Simulation summary

Task: estimate the r²SCAN result for tetragonal BaY2PtO5 (space group P4/mbm) (at 600 K).
Answer: a-axis lattice thermal conductivity of a single 100 nm grain 1.6 W m⁻¹ K⁻¹, intragrain lattice thermal conductivity along b for a grain size of 100 nm 1.6 W m⁻¹ K⁻¹ and c-axis lattice thermal conductivity of a single 100 nm grain 2.2 W m⁻¹ K⁻¹

Q: What does r2SCAN+U give for trigonal CoPdTeO6 (space group P-31c) (at 300 K)?
A: The median mean free path of heat carriers is 58 nm, the median v_g of heat-carrying phonons is 3.2 km s⁻¹ and the median τ of heat-carrying phonons is 15 ps.